Calculated properties

Within r2SCAN on HSE06 geometries, In on Ga's site next to a vacancy of Ga in wurtzite GaN [P63mc] (charge -1, spin 1, about Cs symmetry, nucleus: Ga with 4 N at 1.92 to 1.96 Å, 1.92 Å from the atom with the most spin, mean of 2 alike) (remark: the isotropic part lacks core polarization; in a test radical the isotropic part was over 25% off the all-electron value) is found to have a ⁶⁹Ga isotropic hyperfine coupling of -51.5 MHz and a Ga-69 dipolar hyperfine constant A_dip (A∥ = A_iso + 2A_dip) of 0.48 MHz.